DFT results

r²SCAN+rVV10 predicts that KN3 [Pnnm] has a bulk modulus of 20 GPa. In experiments on KN3 (I4/mcm), the bulk modulus is 18.6 GPa. r2SCAN meta-GGA predicts that CaBeF4 [#88] has a bulk modulus of 95 GPa. r2SCAN meta-GGA gives Lu3Nb2C5 [#166] a bulk modulus of 202 GPa. r2SCAN meta-GGA gives Ba6HgSn3Ta2O18 [I4/m] a bulk modulus of 142 GPa. r2SCAN meta-GGA predicts that BaYO(BO3) [P-6] has a bulk modulus of 93 GPa. r²SCAN+rVV10 gives NaAlTe2 [Pna21] a bulk modulus of 19 GPa. r2SCAN meta-GGA predicts that Ba2CdPtO4 [#123] has a bulk modulus of 105 GPa. r2SCAN meta-GGA predicts that Li4ZnP2 [#166] has a bulk modulus of 53 GPa.